Calculated properties

N dopant at the O site of amorphous In-Zn-O with cation ratio In:Zn = 1:5 by DD-PBE0 (remark: a learned potential made the glass; not checked against measurements, and a related check on crystals missed; the sites that gave a value needn't be typical) -> O vacancy filling energy standard deviation across sites (½N2 as the source, initial charge 0, final charge -1, Fermi energy at the CBM) 0.39 eV, O vacancy filling energy standard deviation across sites (½N2 as the source, initial charge +2, final charge -1, Fermi energy at the CBM) 0.72 eV
F dopant at the O site of amorphous In-Zn-O with cation ratio In:Zn = 2:1 by HSE06 (relaxed in HSE06) (remark: a learned potential made the glass; not checked against measurements; the sites that gave a value needn't be typical) -> O vacancy filling energy standard deviation across sites (½F2 as the source, initial charge 0, final charge +1, Fermi energy at the CBM) 0.58 eV
one F atom replacing one O atom in a-InGaZnO4 by r2SCAN (remark: a learned potential made the glass; not checked against measurements) -> O vacancy filling energy standard deviation across sites (½F2 as the source, initial charge 0, final charge +1, Fermi energy at the CBM) 0.39 eV, O vacancy filling energy standard deviation across sites (½F2 as the source, initial charge +2, final charge +1, Fermi energy at the CBM) 0.46 eV
nitrogen substituting for oxygen in amorphous indium gallium zinc oxide (In:Ga:Zn = 1:2:1) by HSE06 (relaxed in HSE06) (remark: a learned potential made the glass; not checked against measurements, and a related check on crystals missed; the sites that gave a value needn't be typical) -> O vacancy filling energy standard deviation across sites (½N2 as the source, initial charge 0, final charge -1, Fermi energy at the CBM) 0.35 eV, O vacancy filling energy standard deviation across sites (½N2 as the source, initial charge +2, final charge -1, Fermi energy at the CBM) 0.59 eV
F on O's site in amorphous In-Ga-Zn oxide (In:Ga:Zn = 5:1:6) by r2SCAN (remark: a learned potential made the glass; not checked against measurements) -> O vacancy filling energy standard deviation across sites (½F2 as the source, initial charge 0, final charge +1, Fermi energy at the CBM) 0.44 eV
Cl dopant at the O site of amorphous In-Ga-O with cation ratio In:Ga = 1:2 by HSE06 (relaxed in HSE06) (remark: a learned potential made the glass; not checked against measurements) -> O vacancy filling energy standard deviation across sites (½Cl2 as the source, initial charge 0, final charge +1, Fermi energy at the CBM) 0.90 eV, O vacancy filling energy standard deviation across sites (½Cl2 as the source, initial charge +2, final charge +1, Fermi energy at the CBM) 0.78 eV
one F atom replacing one O atom in a-Ga2O3 by HSE06 (relaxed in HSE06) (remark: a learned potential made the glass; not checked against measurements) -> O vacancy filling energy standard deviation across sites (½F2 as the source, initial charge 0, final charge +1, Fermi energy at the CBM) 0.31 eV, O vacancy filling energy standard deviation across sites (½F2 as the source, initial charge +2, final charge +1, Fermi energy at the CBM) 0.60 eV
F on O's site in amorphous In-Zn oxide (In:Zn = 1:2) by HSE06 (remark: a learned potential made the glass; not checked against measurements) -> O vacancy filling energy standard deviation across sites (½F2 as the source, initial charge +2, final charge +1, Fermi energy at the CBM) 0.65 eV
fluorine substituting for oxygen in amorphous indium gallium zinc oxide (In:Ga:Zn = 2:1:3) by HSE06 (remark: a learned potential made the glass; not checked against measurements; the sites that gave a value needn't be typical) -> O vacancy filling energy standard deviation across sites (½F2 as the source, initial charge +2, final charge +1, Fermi energy at the CBM) 0.45 eV
N dopant at the O site of amorphous Ga-Zn-O with cation ratio Ga:Zn = 1:5 by DD-PBE0 (remark: a learned potential made the glass; not checked against measurements, and a related check on crystals missed) -> O vacancy filling energy standard deviation across sites (½N2 as the source, initial charge 0, final charge -1, Fermi energy at the CBM) 0.49 eV, O vacancy filling energy standard deviation across sites (½N2 as the source, initial charge +2, final charge -1, Fermi energy at the CBM) 0.87 eV
F on O's site in amorphous In-Ga oxide (In:Ga = 1:1) by HSE06 (remark: a learned potential made the glass; not checked against measurements; the sites that gave a value needn't be typical) -> O vacancy filling energy standard deviation across sites (½F2 as the source, initial charge 0, final charge +1, Fermi energy at the CBM) 0.46 eV, O vacancy filling energy standard deviation across sites (½F2 as the source, initial charge +2, final charge +1, Fermi energy at the CBM) 0.61 eV
F on O's site in amorphous In-Ga-Zn oxide (In:Ga:Zn = 1:3:6) by DD-PBE0 (remark: a learned potential made the glass; not checked against measurements) -> O vacancy filling energy standard deviation across sites (½F2 as the source, initial charge 0, final charge +1, Fermi energy at the CBM) 0.34 eV, O vacancy filling energy standard deviation across sites (½F2 as the source, initial charge +2, final charge +1, Fermi energy at the CBM) 0.36 eV
Cl on O's site in amorphous In-Ga-Zn oxide (In:Ga:Zn = 1:3:2) by HSE06 (relaxed in HSE06) (remark: a learned potential made the glass; not checked against measurements) -> O vacancy filling energy standard deviation across sites (½Cl2 as the source, initial charge 0, final charge +1, Fermi energy at the CBM) 0.48 eV, O vacancy filling energy standard deviation across sites (½Cl2 as the source, initial charge +2, final charge +1, Fermi energy at the CBM) 0.61 eV
N dopant at the O site of amorphous In-Zn-O with cation ratio In:Zn = 1:3 by r2SCAN (remark: a learned potential made the glass; not checked against measurements, and a related check on crystals missed; the sites that gave a value needn't be typical) -> O vacancy filling energy standard deviation across sites (½N2 as the source, initial charge 0, final charge -1, Fermi energy at the CBM) 0.61 eV, O vacancy filling energy standard deviation across sites (½N2 as the source, initial charge +2, final charge -1, Fermi energy at the CBM) 0.78 eV
N on O's site in amorphous In-Zn oxide (In:Zn = 5:1) by HSE06 (relaxed in HSE06) (remark: a learned potential made the glass; not checked against measurements, and a related check on crystals missed; the sites that gave a value needn't be typical) -> O vacancy filling energy standard deviation across sites (½N2 as the source, initial charge +2, final charge -1, Fermi energy at the CBM) 0.54 eV, O vacancy filling energy standard deviation across sites (½N2 as the source, initial charge 0, final charge -1, Fermi energy at the CBM) 0.74 eV
fluorine substituting for oxygen in amorphous indium gallium zinc oxide (In:Ga:Zn = 1:1:2) by HSE06 (remark: a learned potential made the glass; not checked against measurements) -> O vacancy filling energy standard deviation across sites (½F2 as the source, initial charge 0, final charge +1, Fermi energy at the CBM) 0.38 eV, O vacancy filling energy standard deviation across sites (½F2 as the source, initial charge +2, final charge +1, Fermi energy at the CBM) 0.52 eV
fluorine substituting for oxygen in amorphous indium gallium zinc oxide (In:Ga:Zn = 2:1:2) by DD-PBE0 (remark: a learned potential made the glass; not checked against measurements; the sites that gave a value needn't be typical) -> O vacancy filling energy standard deviation across sites (½F2 as the source, initial charge 0, final charge +1, Fermi energy at the CBM) 0.41 eV
one F atom replacing one O atom in a-In2O3 by DD-PBE0 (remark: a learned potential made the glass; not checked against measurements; the sites that gave a value needn't be typical) -> O vacancy filling energy standard deviation across sites (½F2 as the source, initial charge 0, final charge +1, Fermi energy at the CBM) 0.28 eV, O vacancy filling energy standard deviation across sites (½F2 as the source, initial charge +2, final charge +1, Fermi energy at the CBM) 0.50 eV
Cl on O's site in amorphous In-Zn oxide (In:Zn = 1:1) by HSE06 (remark: a learned potential made the glass; not checked against measurements; the sites that gave a value needn't be typical) -> O vacancy filling energy standard deviation across sites (½Cl2 as the source, initial charge 0, final charge +1, Fermi energy at the CBM) 0.45 eV, O vacancy filling energy standard deviation across sites (½Cl2 as the source, initial charge +2, final charge +1, Fermi energy at the CBM) 0.57 eV
F on O's site in amorphous In-Ga-Zn oxide (In:Ga:Zn = 3:1:1) by DD-PBE0 (remark: a learned potential made the glass; not checked against measurements; the sites that gave a value needn't be typical) -> O vacancy filling energy standard deviation across sites (½F2 as the source, initial charge 0, final charge +1, Fermi energy at the CBM) 0.56 eV, O vacancy filling energy standard deviation across sites (½F2 as the source, initial charge +2, final charge +1, Fermi energy at the CBM) 0.53 eV
N on O's site in amorphous In-Ga oxide (In:Ga = 3:1) by HISS (remark: a learned potential made the glass; not checked against measurements, and a related check on crystals missed; the sites that gave a value needn't be typical) -> O vacancy filling energy standard deviation across sites (½N2 as the source, initial charge 0, final charge -1, Fermi energy at the CBM) 0.50 eV
N on O's site in amorphous In-Ga-Zn oxide (In:Ga:Zn = 1:4:1) by HSE06 (relaxed in HSE06) (remark: a learned potential made the glass; not checked against measurements, and a related check on crystals missed) -> O vacancy filling energy standard deviation across sites (½N2 as the source, initial charge 0, final charge -1, Fermi energy at the CBM) 0.55 eV, O vacancy filling energy standard deviation across sites (½N2 as the source, initial charge +2, final charge -1, Fermi energy at the CBM) 0.75 eV
nitrogen substituting for oxygen in amorphous indium gallium zinc oxide (In:Ga:Zn = 2:3:1) by HSE06 (relaxed in HSE06) (remark: a learned potential made the glass; not checked against measurements, and a related check on crystals missed; the sites that gave a value needn't be typical) -> O vacancy filling energy standard deviation across sites (½N2 as the source, initial charge 0, final charge -1, Fermi energy at the CBM) 0.59 eV, O vacancy filling energy standard deviation across sites (½N2 as the source, initial charge +2, final charge -1, Fermi energy at the CBM) 0.91 eV
F dopant at the O site of amorphous In-Ga-O with cation ratio In:Ga = 1:5 by DD-PBE0 (remark: a learned potential made the glass; not checked against measurements) -> O vacancy filling energy standard deviation across sites (½F2 as the source, initial charge 0, final charge +1, Fermi energy at the CBM) 0.41 eV, O vacancy filling energy standard deviation across sites (½F2 as the source, initial charge +2, final charge +1, Fermi energy at the CBM) 0.63 eV
nitrogen substituting for oxygen in amorphous indium gallium zinc oxide (In:Ga:Zn = 2:1:1) by HSE06 (relaxed in HSE06) (remark: a learned potential made the glass; not checked against measurements, and a related check on crystals missed) -> O vacancy filling energy standard deviation across sites (½N2 as the source, initial charge 0, final charge -1, Fermi energy at the CBM) 0.55 eV, O vacancy filling energy standard deviation across sites (½N2 as the source, initial charge +2, final charge -1, Fermi energy at the CBM) 0.64 eV
fluorine substituting for oxygen in amorphous indium gallium zinc oxide (In:Ga:Zn = 3:1:2) by HSE06 (remark: a learned potential made the glass; not checked against measurements; the sites that gave a value needn't be typical) -> O vacancy filling energy standard deviation across sites (½F2 as the source, initial charge 0, final charge +1, Fermi energy at the CBM) 0.51 eV, O vacancy filling energy standard deviation across sites (½F2 as the source, initial charge +2, final charge +1, Fermi energy at the CBM) 0.52 eV
fluorine substituting for oxygen in amorphous indium gallium zinc oxide (In:Ga:Zn = 4:2:3) by HSE06 (remark: a learned potential made the glass; not checked against measurements) -> O vacancy filling energy standard deviation across sites (½F2 as the source, initial charge 0, final charge +1, Fermi energy at the CBM) 0.29 eV